GGA-PBEsol predicts that the (11-20) face of CrMoCN (P3m1, trigonal) (film thickness 7.0 Å) has a N(E) within ~0.2 eV of EF of 0.644 states/eV per atom.
GGA-PBEsol predicts that a neutral Ir-site vacancy (V_Ir) in Mo3Ir2Cu3 (R32, rhombohedral) (supercell of 32 atoms) has a N(E) within ~0.4 eV of EF of 0.725 states/eV per atom.
HSE03 gives the (001) face of AlSiP3 (Pnma, orthorhombic) (film thickness 12.1 Å) an E_vac − E_CBM of 4.53 eV.
r²SCAN predicts that an Al-for-Ge substitution (Al_Ge) in clinopyroxene cobalt metagermanate (on 1 of 8 sublattice sites) (remark: doubtful) has an energy of substitution of -3.50 eV.
r²SCAN predicts that CdHg4Te5 (I-4) has a unit cell dimension a of 10.39 Å and a c-axis length of 6.570 Å.
HSE gives the (010) surface of Ba2GeO2S2 (P21/m) (6.1 Å film) an average distance from each atom to its closest neighbor of 2.116 Å, a z_max − z_min of the slab's atomic positions of 4.512 Å and a minimum atomic pair distance r_min of 1.745 Å.
DFT-LDA predicts that Zr3Co2Ga4 (P-6, hexagonal) has a N(E) within ~0.4 eV of EF of 0.578 states/eV per atom.
r²SCAN predicts that a neutral Mg-on-Cu antisite in MgIrCu2 (P4/mmm) (32-atom cell, from the pure elements) has an energy of formation of -0.25 eV.
GGA-PBEsol gives TiVMo2Pd2 (Imma, orthorhombic) a bulk modulus B of 214 GPa.
GGA-PBEsol predicts that HgMg3Te4 (Pmm2, orthorhombic) has a ΔHf of -0.65 eV atom⁻¹.
GGA-PBEsol gives the (11-20) surface of PdNiAuIn2 (P3m1) (6.5 Å film) a N(E) within ~0.2 eV of EF of 0.528 states/eV per atom.
DFT-LDA gives Sb substituting for Ge (site 1 of 4) in Sn2Si5Ge7 (I-4m2) (1 in 14) a theoretical energy gap between occupied and unoccupied states of 0.000 eV.
MS1 predicts that the (100) face of PbTe2 (I4/mcm, tetragonal) (film thickness 13.8 Å) has a theoretical bandgap energy of 0.15 eV.
DFT-LDA predicts that the (10-10) face of Mg3Ir2RhGa3 (P-62m, hexagonal) (film thickness 6.3 Å) has a work function of 4.20 eV.
GGA-PBEsol gives the (100) face of RuCo2Ni3Al6 (P2/m, monoclinic) (film thickness 18.1 Å) a N(E) within ~0.2 eV of EF of 0.494 states/eV per atom, a spin polarisation near the Fermi level of 3.30 % and a largest local spin magnetic moment μ_spin of 0.214 Bohr magnetons.
HSE gives a neutral Zn vacancy (6-fold site) in CaZn2 (P63/mmc) (36-atom cell) a N(E) within ~0.4 eV of EF of 0.390 states/eV per atom.
MACE-MPA-0 (machine-learned potential) predicts that Pb3S2Te (C2/c, monoclinic) has an arithmetic mean of the Voigt and Reuss shear moduli of 20.12 GPa, a modulus of elasticity (Hill average) of 51.57 GPa, a VRH Poisson's ratio of 0.281, an isotropic aggregate VP of 2.972 km s⁻¹, a transverse elastic wave velocity in the polycrystal of 1.639 km s⁻¹ and an elastic-constant Debye temperature TD of 174.9 K.
HSE predicts that a neutral P-site vacancy (V_P) in CaPt7Bi2P2 (I4/mmm, tetragonal) (pure-element reservoirs, 24-atom supercell) (remark: doubtful: it includes the strain energy of another functional's geometry) has an energy of formation of 3.51 eV.
DFT-LDA gives a Ta-for-Ga substitution (Ta_Ga) in zinc-blende gallium monophosphide (on 1 of 16 sublattice sites) a total spin magnetic moment of the cell of 1.902 Bohr magnetons and a largest local spin magnetic moment μ_spin of 0.888 Bohr magnetons.
MS0 predicts that K2NaBi (P63/mmc, hexagonal) (remark: doubtful: it includes the strain energy of another functional's geometry) has a ΔHf of -0.41 eV atom⁻¹.
TPSS gives neutral O in an interstitial position (O_i) in Hf4SeS (P-6m2, hexagonal) (supercell of 24 atoms) a N(E) within ~0.4 eV of EF of 0.439 states/eV per atom.
r²SCAN predicts that a neutral S-site vacancy (V_S) in TiCu3S4 (I-42m, tetragonal) (pure-element reservoirs, 32-atom supercell) has an energy of formation of 2.21 eV.
HISS gives a neutral Ta-site vacancy (V_Ta) in TaRu3 (P63/mmc, hexagonal) (supercell of 24 atoms) a N(E) within ~0.4 eV of EF of 0.779 states/eV per atom.
r²SCAN predicts that a sheet of TiS2I2 has an E_vac − E_CBM of 5.08 eV.